Cd3Al2F12 in Ia-3d by r2SCAN+rVV10 → rigidity modulus 35 GPa, Young's modulus 90 GPa
Ta3Pt3WSe6S8 in P312 by r2SCAN → atomic volume 22.3 Å³ per atom
Sc3Zr3Ni2 in Cm by r2SCAN → formation energy ΔE_cp relative to the most competing phases 44 meV atom⁻¹, total DOS at the Fermi energy 1.08 per eV per atom
Li16Zn8Al16Se39 in P1, (100) surface by r2SCAN+rVV10 → E_surf 0.68 J/m²
Zr3MnPd12 in P4/mmm by r2SCAN → atomic volume 15.7 Å³ per atom
(0 0 1)-oriented MgNi26Pd2In8Ga3N8 surface in Pm, spin-restricted by r2SCAN → E_surf 0.94 J/m²
TiRh3Al2 in P-3m1 by r2SCAN → current spin polarisation (positive for majority spin) 0.00 %, smallest principal value of the plasma frequency tensor 3.41 eV, ω_p (maximum over directions) 3.48 eV, ρλ 14.2 10⁻¹⁶ Ω m², resistivity–mean free path product along the most favorable axis 13.9 10⁻¹⁶ Ω m², ρλ along the worst axis 14.7 10⁻¹⁶ Ω m²
Ca3SnO in P63/mmc, (10-11) surface by r2SCAN (remark: may be polar) → E_surf 0.95 J/m²
BiScSnO6 in Pnc2 by r2SCAN+rVV10 → rigidity modulus 75 GPa, Young's modulus 195 GPa
antiperovskite Ca3SbN, temperature: 300, doping: 20 by r2SCAN → Fermi surface complexity factor at 300 K for an electron concentration of 10²⁰ cm⁻³ 2.0, ratio of the maximum n-type power factor along the best axis to the worst-axis power factor at the same carrier concentration and 300 K 1.0, N_v*K* for holes (p = 10²⁰ cm⁻³, T = 300 K) 1.3, p-type power factor anisotropy at 300 K (best-axis peak over worst-axis value at the same doping) 1.0
YHfB4 in P6/mmm by r2SCAN → compression modulus 207 GPa
(10-10)-oriented BeTiN2 surface in P6_3mc by r2SCAN → valence band maximum below the vacuum level 5.66 eV